First-principles data

regular Si atom (as a self-trapping site) near the interface of SiO2 on Si3N4, 0.8 Å into the amorphous SiO2 from interface 2, at a site bonded to 1 N + 3 O, Fermi level at the VBM of amorphous Si3N4
functional: r²SCAN
remark: one site in one model; not checked against measurements
ΔEf for charge 0 relative to the neutral site as built: 0.00 eV
ΔEf for charge -1 relative to the neutral site as built: 3.88 eV

dissociation of adsorbed HCN into CN* and H* on Al-terminated NiAl(100)
functional: optB88-vdW//rev-vdW-DF2
remark: not checked against measurements
ΔE_rxn (species adsorbed separately): 0.18 eV

HfS2 monolayer on a polar CuBiP2S6 monolayer, √3×√3 on 1×1, 30° twist, polar layer lattice-matched by strain, its polarization P directed toward HfS2, contact at its Cu-side surface
functional: r²SCAN+rVV10
remark: not checked against measurements
ΔEv (HfS2 edge minus polar-layer edge): -0.665 eV
valence band maximum of HfS2 relative to the vacuum level below the polar layer: -7.046 eV
CBM offset ΔE_CBM of HfS2 referenced to the polar layer: -1.421 eV
E_CBM(HfS2) − E_vac(below the polar layer): -5.434 eV

α-cristobalite SiO2(101) with 4.9 single silanols per nm², band of the O-H stretch of weakly hydrogen-bonded OH bonded to Hf and Si (one mode per cell) at the reacting site after the step Hf-O-H* + TiCl4 → Hf-O-TiCl3* + HCl (earlier: HfCl4 binds at O-H and loses Cl as HCl, then H2O replaces the grafted group's Cl with OH, releasing HCl (three times)), 1.6 nm² cell
functional: rev-vdW-DF2
remark: such values missed their lab check in r2SCAN+rVV10; the product may have lower forms
harmonic vibrational wavenumber ν̃: 3399 cm^-1

substitutional hydrogen on an oxygen site, H_O, in amorphous indium tungsten zinc oxide (In:W:Zn = 3:1:2), EF = E_CBM, μ referenced to ½O2 and ½H2
functional: HSE06 (relaxed in HSE06)
remark: a learned potential made the glass; not checked against measurements; single trapped electrons weren't searched, and may be lower in hybrids; at some sites another trap is over 1 eV lower
σ(E_f) over sites, q = -1: 0.69 eV

indium monophosphide, O–N complex (O_{P}–N_{P}), q = -1
functional: r²SCAN
net Bader charge of one indium atom located 1.0 Å from the centre of the defect: 0.63 e
net Bader charge of one indium atom located 2.8 Å from the centre of the defect: 0.98 e
net Bader charge of one indium atom located 2.9 Å from the centre of the defect: 0.98 e
q_Bader(In) averaged over 2 atoms 3.2 Å from the defect center: 0.96 e
q_Bader(P) averaged over 2 atoms 3.5 Å from the defect center: -0.83 e
In QTAIM charge (single atom, 4.2 Å from the defect centre, lower-valued of 2 site types there): 0.81 e

zircon (ZrSiO4), Y–P complex (Y_{Zr}–P_{Si}), charge +1, spin 1/2, about Cs symmetry, nucleus: P with 4 O at 1.53 to 1.54 Å, part of the defect, 5.29 Å from the atom with the most spin
functional: PBEsol on HSE06 geometries
spin density integrated over the atom's Voronoi cell: 0.000 electrons

bare anatase TiO2(101), Cl atom (in Cl2HSi; bonded to Si, and to Ti of the surface; one of 2 alike) of reacted SiHCl3 (split into Cl2HSi (on O and Ti) and Cl (on Ti)), coverage 0.86 per nm²
functional: PBEsol ΔSCF on r²SCAN+rVV10 geometries
remark: not checked against measurements; other products may be lower
Cl 2p3/2 binding energy shift relative to Cl bonded to Si in gas-phase SiHCl3: -1.12 eV